Calculated properties

crystal	system	theory	remark	Cl-Ga distance in the product between the atoms that were meant to bond [Å]
GaF3(01-12) surface at its five-coordinated site	ligand transfer F* + SOCl2 → Cl* + SOFCl, which hands Cl to a top Ga atom (originally bonded to 5 F), 2.01 nm² cell	r2SCAN+rVV10	the ligand ends on another atom	3.87